Formula & System & Functional & Remark & Result \\
\hline
clean ruthenium (0001) surface & reaction Hf(OtBu)4 → Hf(OtBu)3* + OtBu* (Hf(OtBu)4 = tetrakis(tert-butoxo)hafnium) at a full inhibitor layer of trimethoxy(propyl)silane (bound by Si(nPr)(OMe)3 → SiC6H15O3* + ½ H2; 1.9 per nm²), less one molecule per cell,, 1.57 nm² surface unit cell & optB88-vdW//r2SCAN+rVV10 & not checked against measurements & transition-state level, with the zero of energy at the separated reactants 0.89 eV; surface reaction barrier starting from the adsorbed state 2.42 eV; transition-state destabilization by the inhibitor (positive if raised), inhibited minus uninhibited surface at their respective best sites 2.81 eV; ΔE, separated reactants → adsorbed products -0.11 eV \\
clean tungsten (110) surface & reaction MoCp2H2 → C10H11Mo* + H* (by C-H scission; MoCp2H2 = bis(cyclopentadienyl)dihydridomolybdenum) at a full inhibitor layer of butanethiol (bound by BuSH → C4H9* + S* + ½ H2; 2.7 per nm²), 1.48 nm² surface unit cell & rev-vdW-DF2//r2SCAN+rVV10 & not checked against measurements; the inhibitors move aside, over an unknown barrier; the top may be a constrained point on the way into the layer & transition-state level, with the zero of energy at the separated reactants 0.42 eV \\
clean molybdenum (110) surface & reaction AlMe3 → C3H8Al* + H* (by C-H scission; AlMe3 = trimethylaluminium), 1.12 nm² surface unit cell & rev-vdW-DF2//r2SCAN+rVV10 & r2SCAN+rVV10 missed its lab check on barriers; a lower path may exist & transition-state level, with the zero of energy at the separated reactants -1.36 eV \\
bare TiN(100) & reaction [C2H5O]* + HfCl4 → Cl* + [C2H5O]HfCl3 at a full inhibitor layer of ethanol (bound by EtOH → C2H5O* + ½ H2; 6.7 per nm²), 1.78 nm² cell & rev-vdW-DF2//r2SCAN+rVV10 & not checked against measurements; from a constrained structure, not a true saddle; the constraint may raise the top & transition-state level, with the zero of energy at the separated reactants 1.55 eV; surface reaction barrier starting from the adsorbed state 1.86 eV \\